Compound & Case & Theory & Remark & Result \\
\hline
the reaction AlH3(N(CH3)3)* → AlH3* + N(CH3)3* on Rh(111) & - & harmonic transition-state theory on rev-vdW-DF2 & this method missed its lab check on barriers; it probably has a faster way to split & log10 of the forward rate constant in s⁻¹ (200 °C) -1.6; log10 of the forward rate constant in s⁻¹ (300 °C) 1.0; log10 of the forward rate constant in s⁻¹ (400 °C) 2.9; log10 of the backward rate constant in s⁻¹ (300 °C, per site at unit coverages) 3.7; log10 of the reaction probability per collision from the gas (300 °C) 0.0 \\
decomposition of surface-bound Ti(NH$_{3}$) to Ti* and NH$_{3}$* on N/Ti-terminated TiN (100) & - & harmonic transition-state theory on rev-vdW-DF2 & this method missed its lab check on barriers & log10 of the forward rate constant in s⁻¹ (200 °C) 6.1; log10 of the forward rate constant in s⁻¹ (300 °C) 7.2; log10 of the forward rate constant in s⁻¹ (400 °C) 8.0; log10 of the backward rate constant in s⁻¹ (300 °C, per site at unit coverages) 10.0 \\
CH$_{3}$CH$_{2}$C* → CH$_{3}$CHC* + H* on the Mo/Si-terminated (110) surface of tetragonal MoSi$_{2}$ & - & harmonic transition-state theory on r2SCAN+rVV10//rev-vdW-DF2 & the same calculation in rev-vdW-DF2 missed its lab check on barriers & log10 of the forward rate constant in s⁻¹ (200 °C) 7.2; log10 of the forward rate constant in s⁻¹ (300 °C) 8.1; log10 of the forward rate constant in s⁻¹ (400 °C) 8.8; log10 of the backward rate constant in s⁻¹ (300 °C, per site at unit coverages) 10.6 \\
reaction CH$_{3}$C(CH$_{2}$)OH* + O* → CH$_{3}$C(CH)OH* + OH* on the Ru(0001) surface & - & harmonic transition-state theory on r2SCAN+rVV10//rev-vdW-DF2 & the same calculation in rev-vdW-DF2 missed its lab check on barriers & log10 of the forward rate constant in s⁻¹ (200 °C, per site at unit coverages) -0.9; log10 of the forward rate constant in s⁻¹ (300 °C, per site at unit coverages) 1.6; log10 of the forward rate constant in s⁻¹ (400 °C, per site at unit coverages) 3.4; log10 of the backward rate constant in s⁻¹ (300 °C, per site at unit coverages) 4.0 \\
the reaction MoO2Cl2* + Si* → MoO2Cl* + SiCl* on Si-terminated Mo3Si(110) & - & harmonic transition-state theory on RPBE//rev-vdW-DF2 & the barrier may be too low, as DFT didn't follow the whole path & log10 of the forward rate constant in s⁻¹ (200 °C, per site at unit coverages) 5.3; log10 of the forward rate constant in s⁻¹ (300 °C, per site at unit coverages) 6.6; log10 of the forward rate constant in s⁻¹ (400 °C, per site at unit coverages) 7.5; log10 of the backward rate constant in s⁻¹ (300 °C, per site at unit coverages) -0.3 \\
the reaction Mo(NH)I3* + H* → Mo(NH)I2* + HI* on Mo/N-terminated β-Mo2N(001) & - & harmonic transition-state theory on RPBE//rev-vdW-DF2 & the program warned about an electronic state; close to its periodic image, so may depend on the cell's size; only an estimate, as no saddle converged & log10 of the forward rate constant in s⁻¹ (200 °C, per site at unit coverages) -12.8; log10 of the forward rate constant in s⁻¹ (300 °C, per site at unit coverages) -8.2; log10 of the forward rate constant in s⁻¹ (400 °C, per site at unit coverages) -5.1; log10 of the backward rate constant in s⁻¹ (300 °C, per site at unit coverages) 5.7 \\
SiI$_{4}$(ads) → SiI$_{3}$(ads) + I(ads) on Si-terminated NiSi$_{2}$(111) & - & harmonic transition-state theory on RPBE//rev-vdW-DF2 & an adsorbate has partly split; the reactant is unbound in this method, so this means little & log10 of the forward rate constant in s⁻¹ (200 °C) 12.6; log10 of the forward rate constant in s⁻¹ (300 °C) 12.5; log10 of the forward rate constant in s⁻¹ (400 °C) 12.5 \\
the reaction RhHCl2* + H* → RhCl2* + H2* on Al/Rh-terminated RhAl(110) & - & harmonic transition-state theory on r2SCAN+rVV10//rev-vdW-DF2 & the same calculation in rev-vdW-DF2 missed its lab check on barriers & log10 of the forward rate constant in s⁻¹ (200 °C, per site at unit coverages) 4.7; log10 of the forward rate constant in s⁻¹ (300 °C, per site at unit coverages) 6.3; log10 of the forward rate constant in s⁻¹ (400 °C, per site at unit coverages) 7.3; log10 of the backward rate constant in s⁻¹ (300 °C, per site at unit coverages) 7.9 \\
reaction Mo(CH3NCH2)(N(CH3)2)3* → Mo(N(CH3)2)3* + CH3NCH2* on Mo(110) & - & harmonic transition-state theory on RPBE//rev-vdW-DF2 & - & log10 of the forward rate constant in s⁻¹ (200 °C) 10.3; log10 of the forward rate constant in s⁻¹ (300 °C) 10.9; log10 of the forward rate constant in s⁻¹ (400 °C) 11.3; log10 of the backward rate constant in s⁻¹ (300 °C, per site at unit coverages) -4.3 \\
reaction AlCpI* → AlI* + (Cp)* on Al/Co-terminated CoAl(110) & - & harmonic transition-state theory on rev-vdW-DF2 & this method missed its lab check on barriers; the program warned about an electronic state & log10 of the forward rate constant in s⁻¹ (200 °C) 7.3; log10 of the forward rate constant in s⁻¹ (300 °C) 8.4; log10 of the forward rate constant in s⁻¹ (400 °C) 9.2; log10 of the backward rate constant in s⁻¹ (300 °C, per site at unit coverages) 9.7 \\
reaction Al(iPr-amd)(C2H5)2* → Al(C2H5)2* + iPr-amd* on Al-terminated θ-CuAl2(001) & iPr-amd: N,N'-diisopropylacetamidinate & harmonic transition-state theory on RPBE//rev-vdW-DF2 & the saddle has no imaginary mode on a rigid slab; DFT didn't follow the whole path; the reactant is unbound in this method, so this means little & log10 of the forward rate constant in s⁻¹ (200 °C) 2.6; log10 of the forward rate constant in s⁻¹ (300 °C) 4.3; log10 of the forward rate constant in s⁻¹ (400 °C) 5.4 \\
scission of surface-bound CHNH into surface-bound CH and NH on Ni(111) & - & harmonic transition-state theory on optB88-vdW//rev-vdW-DF2 & the same calculation in rev-vdW-DF2 missed its lab check on barriers & log10 of the forward rate constant in s⁻¹ (200 °C) 4.4; log10 of the forward rate constant in s⁻¹ (300 °C) 5.9; log10 of the forward rate constant in s⁻¹ (400 °C) 7.0; log10 of the backward rate constant in s⁻¹ (300 °C, per site at unit coverages) 1.6 \\